| crystal | case | theory | remark | result |
|---|---|---|---|---|
| Si32P4O74 supercell representing PSG with Si/P = 8 | reaction P=O + HCl → P(Cl)-OH of one molecule with one P=O bond, at one 1.45 Å P=O bond of the attacked PO4 unit, selected for low transition-state energy, the doubly bonded O bound to 1 P | r2SCAN+rVV10 | this method missed its lab check on reaction energies; the glass is a bond-switching model | ΔrG at 25 °C and gas partial pressures of 1 bar each 1.25 eV; ΔrG at 400 °C and gas partial pressures of 1 bar each 1.86 eV; ΔrG at 900 °C and gas partial pressures of 1 bar each 2.64 eV |
| amorphous SiBCN containing 8 atomic percent hydrogen (modeled as Si28B24N54C8H10) | reaction Si-N + CH3OH → Si-OCH3 + H-N of one molecule with one Si-N bond, at one 1.77 Å bond picked for a low transition state, with the attacked Si bonded to 3 N and 1 C, and the leaving N to 1 H, 1 B and 1 Si at angles of 108° and 146° to the bond | r2SCAN+rVV10 | this method missed its lab check on reaction energies; the glass is a bond-switching model; other bonds change too; this glass's gap and easiest reactions may be those of defects | ΔrG at 25 °C and gas partial pressures of 1 bar each -1.03 eV; ΔrG at 400 °C and gas partial pressures of 1 bar each -0.34 eV; ΔrG at 900 °C and gas partial pressures of 1 bar each 0.54 eV |
| HfSiO4 with an amorphous structure | reaction Si-O + CH3OH → Si-OCH3 + H-O of one molecule with one Si-O bond, at one 1.6 Å bond chosen for a low-energy saddle point, where the Si under attack has 4 O neighbours and the leaving O has 1 Si and 1 Hf, its other bond lying at 151° to this one | r2SCAN+rVV10 | this method missed its lab check on reaction energies; a learned potential made the glass; other bonds change too; the search is unsure in glasses with a metal; the attacked bond doesn't fully break | ΔrG at 25 °C and gas partial pressures of 1 bar each 0.23 eV; ΔrG at 400 °C and gas partial pressures of 1 bar each 0.97 eV; ΔrG at 900 °C and gas partial pressures of 1 bar each 1.91 eV |
| amorphous As2Se3 | reaction Se-Se + HCl → Se-Cl + H-Se of one molecule with one Se-Se bond, at one 2.35 Å bond picked as typical, with the attacked Se bonded to 1 Se and 1 As, and the leaving Se to 1 Se and 1 As at an angle of 103° to the bond | r2SCAN+rVV10 | this method missed its lab check on reaction energies; a learned potential made the glass | ΔrG at 25 °C and gas partial pressures of 1 bar each 1.50 eV; ΔrG at 400 °C and gas partial pressures of 1 bar each 2.03 eV; ΔrG at 900 °C and gas partial pressures of 1 bar each 2.70 eV |
| Hf2Si2O5N2 with an amorphous structure | reaction Si-O + NH3 → Si-NH2 + H-O of one molecule with one Si-O bond, a single Si–O bond of 1.61 Å picked for a low-lying TS, where the attacked Si has 3 O and 1 N neighbours and the leaving O has 1 Si and 1 Hf, inclined at 166° to the bond | r2SCAN+rVV10 | this method missed its lab check on reaction energies; a learned potential made the glass; other bonds change too; the search is unsure in glasses with a metal; the attacked bond doesn't fully break | ΔrG at 25 °C and gas partial pressures of 1 bar each 0.92 eV; ΔrG at 400 °C and gas partial pressures of 1 bar each 1.58 eV; ΔrG at 900 °C and gas partial pressures of 1 bar each 2.42 eV |
| amorphous Si28B6P4O75 (BPSG, 3 B : 2 P : 14 Si) | reaction P-O + HBr → P-Br + H-O of one molecule with one P-O bond, one 1.58 Å P–O bond picked for a low transition state and a low product, attacked P bonded to 4 O, leaving O bonded to 1 P and 1 Si at 137° to the bond | r2SCAN+rVV10 | this method missed its lab check on reaction energies; the glass is a bond-switching model | ΔrG at 25 °C and gas partial pressures of 1 bar each 0.53 eV; ΔrG at 400 °C and gas partial pressures of 1 bar each 1.10 eV; ΔrG at 900 °C and gas partial pressures of 1 bar each 1.83 eV |
| a-Si:H with C_H = 10 at.% (simulation cell: H12Si108) | reaction Si-Si + CH3OH → Si-OCH3 + H-Si of one molecule with one Si-Si bond, representative site, bond length 2.38 Å, first shell of attacked Si: 4 Si, first shell of leaving Si: 4 Si at 96°, 110°, 131° to the bond | r2SCAN+rVV10 | this method missed its lab check on reaction energies; a learned potential made the glass; some cells of the glass have a lower form; the search may have missed a lower form | ΔrG at 25 °C and gas partial pressures of 1 bar each 2.37 eV; ΔrG at 400 °C and gas partial pressures of 1 bar each 3.08 eV; ΔrG at 900 °C and gas partial pressures of 1 bar each 3.96 eV |
| La2Si2O7 with an amorphous structure | reaction Si-O + NH3 → Si-NH2 + H-O of one molecule with one Si-O bond, at one typical 1.61 Å bond of the attacked SiO4 unit, leaving O shared by 1 Si and 2 La, its other bonds at 95° and 139° to this one | r2SCAN+rVV10 | this method missed its lab check on reaction energies; a learned potential made the glass; other bonds change too; the search is unsure in glasses with a metal; the attacked bond doesn't fully break | ΔrG at 25 °C and gas partial pressures of 1 bar each 1.37 eV; ΔrG at 400 °C and gas partial pressures of 1 bar each 2.02 eV; ΔrG at 900 °C and gas partial pressures of 1 bar each 2.84 eV |
| amorphous InGaZnO4 | reaction Ga-O + CH3OH → Ga-OCH3 + H-O of one molecule with one Ga-O bond, at one 1.84 Å bond picked for a low product, with the attacked Ga bonded to 4 O, and the leaving O to 2 Ga and 1 Zn at angles of 111° and 123° to the bond | r2SCAN+rVV10 | this method missed its lab check on reaction energies; a learned potential made the glass; other bonds change too; the search is unsure in glasses with a metal | ΔrG at 25 °C and gas partial pressures of 1 bar each 0.59 eV; ΔrG at 400 °C and gas partial pressures of 1 bar each 1.35 eV; ΔrG at 900 °C and gas partial pressures of 1 bar each 2.32 eV |
| Si52N56H16 supercell representing Si-rich amorphous SiN:H with 13 at% H | reaction Si-Si + HCl → Si-Cl + H-Si of one molecule with one Si-Si bond, at one 2.43 Å bond picked for a low transition state, with the attacked Si bonded to 1 H, 2 N and 1 Si, and the leaving Si to 3 N and 1 Si at angles of 91°, 98° and 145° to the bond | r2SCAN+rVV10 | this method missed its lab check on reaction energies; the glass is a bond-switching model | ΔrG at 25 °C and gas partial pressures of 1 bar each 0.28 eV; ΔrG at 400 °C and gas partial pressures of 1 bar each 0.89 eV; ΔrG at 900 °C and gas partial pressures of 1 bar each 1.68 eV |
| Zr2Al2O7 with an amorphous structure | reaction Zr-O + HCl → Zr-Cl + H-O of one molecule with one Zr-O bond, one 2.17 Å target bond screened for a low TS and a low product, attacked Zr coordinated by 7 O, leaving O coordinated by 1 Al and 2 Zr at 99° and 138° to the bond | r2SCAN+rVV10 | this method missed its lab check on reaction energies; a learned potential made the glass; other bonds change too; the search is unsure in glasses with a metal; the molecule falls apart with no barrier; the attacked bond doesn't fully break | ΔrG at 25 °C and gas partial pressures of 1 bar each 0.31 eV; ΔrG at 400 °C and gas partial pressures of 1 bar each 0.91 eV; ΔrG at 900 °C and gas partial pressures of 1 bar each 1.69 eV |
| amorphous SiOCN containing 11 atomic percent hydrogen (modeled as Si40O40N18C10H14) | reaction Si-O + HBr → Si-Br + H-O of one molecule with one Si-O bond, attack on the Si of an SiO4 unit at one 1.63 Å bond chosen for a low saddle point, leaving O shared by 2 Si with a bridging angle of 144° | r2SCAN+rVV10 | this method missed its lab check on reaction energies; the glass is a bond-switching model | ΔrG at 25 °C and gas partial pressures of 1 bar each 0.41 eV; ΔrG at 400 °C and gas partial pressures of 1 bar each 0.98 eV; ΔrG at 900 °C and gas partial pressures of 1 bar each 1.71 eV |
| amorphous GeS2 | reaction Ge-S + H2S → Ge-SH + H-S of one molecule with one Ge-S bond, at one 2.22 Å bond picked as typical, with the attacked Ge bonded to 4 S, and the leaving S to 2 Ge at an angle of 106° to the bond | r2SCAN+rVV10 | this method missed its lab check on reaction energies; a learned potential made the glass | ΔrG at 25 °C and gas partial pressures of 1 bar each 0.69 eV; ΔrG at 400 °C and gas partial pressures of 1 bar each 1.28 eV; ΔrG at 900 °C and gas partial pressures of 1 bar each 2.01 eV |
| SnO2 with an amorphous structure | reaction Sn-O + HBr → Sn-Br + H-O of one molecule with one Sn-O bond, attack on the Sn of an SnO5 unit at one 1.93 Å bond chosen for a low saddle point, leaving O shared by 2 Sn with a bridging angle of 128° | r2SCAN+rVV10 | this method missed its lab check on reaction energies; a learned potential made the glass; the search is unsure in glasses with a metal; the molecule falls apart with no barrier; the attacked bond doesn't fully break | ΔrG at 25 °C and gas partial pressures of 1 bar each 0.96 eV; ΔrG at 400 °C and gas partial pressures of 1 bar each 1.59 eV; ΔrG at 900 °C and gas partial pressures of 1 bar each 2.40 eV |
| HfAl2O5 with an amorphous structure | reaction Al-O + H2 → Al-H + H-O of one molecule with one Al-O bond, single typical site: bond length 1.82 Å, Al under attack with 5 O neighbors, departing O with 3 Al neighbors and angles to the bond of 98° and 132° | r2SCAN+rVV10 | this method missed its lab check on reaction energies; a learned potential made the glass; other bonds change too; the search is unsure in glasses with a metal; the attacked bond doesn't fully break | ΔrG at 25 °C and gas partial pressures of 1 bar each 2.12 eV; ΔrG at 400 °C and gas partial pressures of 1 bar each 2.64 eV; ΔrG at 900 °C and gas partial pressures of 1 bar each 3.33 eV |
| a-SiOₓ (x = 1.75, Si40O70 model) | reaction Si-Si + H2 → Si-H + H-Si of one molecule with one Si-Si bond, one typical bond, r = 2.35 Å, attacked Si with CN_O = 3 and CN_Si = 1, leaving Si with CN_O = 3 and CN_Si = 1, leaving-atom angles to the bond 105°/112°/116° | r2SCAN+rVV10 | this method missed its lab check on reaction energies; the glass is a bond-switching model | ΔrG at 25 °C and gas partial pressures of 1 bar each 0.65 eV; ΔrG at 400 °C and gas partial pressures of 1 bar each 1.17 eV; ΔrG at 900 °C and gas partial pressures of 1 bar each 1.86 eV |
| organosilicate glass (SiCOH) with one methyl group to each Si (modelled as Si22C22O33H66) | reaction Si-CH3 + HBr → Si-Br + CH4 of one molecule with one Si-CH3 bond, at one 1.84 Å bond picked as typical, with the attacked Si bonded to O at 1.62, O at 1.63, O at 1.63 and C at 1.84 Å, and the leaving C to 3 H and 1 Si at angles of 111°, 111° and 111° to the bond | r2SCAN+rVV10 | this method missed its lab check on reaction energies; the glass is a bond-switching model | Gibbs energy of reaction ΔrG (25 °C, by-product as a free gas, all partial pressures 1 bar) -0.91 eV; Gibbs energy of reaction ΔrG (400 °C, by-product as a free gas, all partial pressures 1 bar) -0.87 eV; Gibbs energy of reaction ΔrG (900 °C, by-product as a free gas, all partial pressures 1 bar) -0.78 eV |